Calculated properties

Compound & Symmetry & Theory & Result \\
\hline
scheelite-type NaGdW2O8 & I-4 & r2SCAN & magnitude of the spin contribution to the gadolinium magnetic moment in the presence of SOC 6.87 μ_B; net spin moment with SOC 6.97 μB per formula unit \\
C16H13Br2ClN2O3 & P21 & HSE06 & calculated band gap 4.4 eV \\
Sc-In-Al compound Sc6InAl5 & Immm & r2SCAN & real relative permittivity (n² − k²) at 633 nm -2.9; imaginary dielectric function ε_2(633 nm) 29 \\
Sr2ZnGa4Ge3 (strontium zinc gallium germanide) & P-4m2 & r2SCAN & average Bader volume of Sr 19.6 Å3; average Bader volume of Zn 19.8 Å3; average Bader volume of Ga 20.2 Å3; average Bader volume of Ge 24.7 Å3 \\